{"compound": "Ba₂Ag₂S₂Se", "space_group": "C2/m", "method": "GGA-PBEsol", "volume per atom [A^3/atom]": 27.2}
{"compound": "Ag₂HgGeS₃Se", "space_group": "Cm", "method": "r2SCAN meta-GGA", "volume per atom [A^3/atom]": 23.9}